- silicon (Si), Ta at an interstitial site, charge q = +1, electron spin 1, symmetry ≈ C_3v: r2SCAN on HSE06 geometries (remark: the ground state is unsure; sensitive to the k-mesh) N↑ − N↓ summed over all Si atoms 1.36 electrons, N↑ − N↓ summed over all Ta atoms 0.64 electrons